DFT results

crystal; symmetry; functional; nearest-neighbour bond length d(Ni–Pt) [Å]; minimum Ni–Ni interatomic distance [Å]; nearest-neighbour bond length d(Pt–Cu) [Å]
CuPt₄Ni₅; C2/m; r2SCAN meta-GGA; 2.53; 2.57; 2.61